Simulation summary

* amorphous Si3N4 with surface densities of 4.3 NH2 and 4.3 NH per nm², reaction N-H* + RuCp2 → N-Ru(C5H5)* + CpH (RuCp2 = bis(cyclopentadienyl)ruthenium) at a full inhibitor layer of acetic acid (bound by AcOH + NH2* → C2H3O2* + NH3; 4.3 per nm²), 1.16 nm² cell, gas at 10 Pa: transition-state theory on r2SCAN+rVV10 (remark: not checked against measurements; its edge-sharing tetrahedra may be unusually reactive; one patch of a glass that a learned potential made; the slab has a lower form; with estimated vibrations) log10(net TOF / s⁻¹) at 150 °C, without competing reactions -30.8, log10(net TOF / s⁻¹) at 250 °C, without competing reactions -25.1, log10(net TOF / s⁻¹) at 350 °C, without competing reactions -21.1